formula; space group; system; functional; remark; result
C₂TaZr; R3̄m, no. 166; -; DFT-HSE06; -; calculated energy band gap 0.00 eV
SSeTe₂Zr₂; P3m1, no. 156; uniaxial strain ε = -0.5% along [112̄0]; vdW-DF-cx; -; calculated energy band gap 0.00 eV
TaZnGaAl; I-4m2; -; HISS; -; "elastic modulus C13 66.83 GPa; elastic modulus C33 257.3 GPa; elastic modulus C44 103.6 GPa; ν_VRH 0.219; polycrystalline longitudinal elastic wave velocity v_l 5.416 km/s; S-wave velocity of the polycrystalline material 3.249 km/s"
Sc3SiC; Pm-3m; -; SevenNet-0 (machine-learned potential); -; volume per atom 17.0 Å³ per atom
AuRhZr₂; P4/mmm, no. 123; -; MS-PBEl; -; "electronic density of states near the Fermi level (within about 0.2 eV) 1.019 states/eV per atom; mean magnitude of the group velocity on the Fermi surface 4.745 10⁵ m/s"
Br₅ClCs₂Sn; I4mm, no. 107; -; DFT-r2SCAN; doubtful; directional harmonic mean hole mass ⟨1/m_h*⟩⁻¹ 1.258 m₀
CGa₂S; P4̄m2, no. 115; -; DFT-HSE06; -; calculated energy band gap 1.12 eV
Se; P3₂21, no. 154; -; rVV10; -; total energy with respect to the P3121 structure 59.95 meV/atom
Be₂Hg₂SSe₃; Pm, no. 6; -; DFT-r2SCAN; doubtful; static dielectric constant 14.1
GdKPo₂; P6₃/mmc, no. 194; -; DFT-PBEsol; -; "directional harmonic mean hole mass ⟨1/m_h*⟩⁻¹ 0.264 m₀; polycrystalline shear modulus in the Voigt-Reuss-Hill approximation 14.34 GPa; Young's modulus (Voigt–Reuss–Hill average) 36.23 GPa; elastic modulus C11 44.25 GPa; elastic modulus C12 17.13 GPa; elastic modulus C13 16.54 GPa"
TaVIr2O8; Immm; +0.5% biaxial strain in the (001) plane; HISS; -; volume per atom 10.7 Å³ per atom
ClF₂Li; R3̄m, no. 166; -; WC; -; calculated energy band gap 1.51 eV